DFT results

* La2Co2ZnCd (space group P-3m1): r2SCAN (remark: doubtful: a missing or small moment may come from starting with too little spin, or none) formation energy from the elements 0.08 eV/atom
* trigonal Mo2 S5 Te3 Zr2 (space group P3m1, No. 156): SOGGA density of states N(E) averaged over approximately E_F ± 0.4 eV 0.419 states/eV per atom
* orthorhombic Lu1 O4 Ta1 (space group Cmc21, No. 36), +3% axial strain in the [001] direction: PET-MAD-S 1.6+D3(BJ) (machine-learned potential) E_strain 7.249 meV per atom, tension-positive uniaxial stress 6.081 GPa
* trigonal Al1 Ga4 In1 N6 (space group P3, No. 143), -1.5% axial strain in the [0001] direction: r2SCAN+D3(BJ) computed bandgap 2.28 eV
* rhombohedral ordered InAs0.4Sb0.6 (space group R3m, No. 160): r2SCAN calculated density 5.560 g/cm^3, average nearest-neighbour interatomic distance 2.723 Å, unit-cell edge length a 4.514 Å, unit-cell edge length c 55.31 Å, mean distance between the indium site and the 4 closest atoms 2.766 Å
* orthorhombic ordered Mg0.75Zn0.25O (space group Pmmm, No. 47), biaxial ε_∥ = +2%, (100) plane: GW (G0W0@PBE) computed bandgap 4.97 eV
* trigonal ordered Cd0.5Zn0.5Se (space group P3m1, No. 156): MACE-MPA-0 (machine-learned potential) average volume per atom 26.9 A^3/atom
* Ti3Si5C8 (space group P3m1), +2% biaxial strain in the (11-20) plane: HSE06 computed bandgap 1.36 eV